DFT results

An F atom (bonded to 3 In of the surface) of reacted ClF3 (split into ClF2 (on In and O) and F (on In)) on bare bixbyite In2O3(111) (coverage 0.56 per nm²) was studied in r2SCAN on r2SCAN+rVV10 geometries (remark: other products may be lower), where its ground-state partial charge on F from Bader analysis equals -0.78 e, its F Bader charge (core-hole state, incl. hole charge) equals -0.05 e and its Bader electrons gained by the adsorbate upon core-hole creation (overestimates the charge transfer) equals 0.23.
Within r2SCAN with semicore states, an O atom (bonded to 3 Ga at 1.84 to 2.10 Å) in amorphous gallium zinc oxide with an atomic Ga:Zn ratio of 2:1 (quenched sample no. 8, free of defects) (remark: such values missed their lab check; a learned potential made the glass) is found to have a C_Q (e²qQ/h) of ¹⁷O of 4.87 MHz.
An O atom (bonded to 1 In and 2 Ga; 2.94 Å from the defect) at interstitial H (charge +1; as a hydroxyl; nearest metals Ga at 2.5 Å, Ga at 2.5 Å, Ga at 2.8 Å, Ga at 2.8 Å and In at 3.0 Å) in a-InGaZnO (In:Ga:Zn = 1:4:1) was studied in r2SCAN meta-GGA (remark: such values missed their lab check; a learned potential made the glass), where its C_Q (e²qQ/h) of ¹⁷O equals 4.71 MHz and its EFG asymmetry parameter η equals 0.60.
Within r2SCAN meta-GGA, the P<sub>i</sub> defect in cubic AlOs (space group Pm-3m) (energetically preferred site, P with 2 Al and 4 Os neighbors, PH<sub>3</sub> as the P source, H<sub>2</sub> released) (remark: not checked against measurements) is found to have a solution energy without ZPE correction of 3.71 eV and a ZPE-corrected solution energy of 3.57 eV.